Calculations on Ba$_3$CaH$_4$N$_4$ in I4mm, #107 with TPSS (remark: doubtful: the cell and its end members may not have kept one structure) yield an excess enthalpy over a mechanical mixture of I4mm BaHN and I4mm CaHN of 39.69 meV/atom.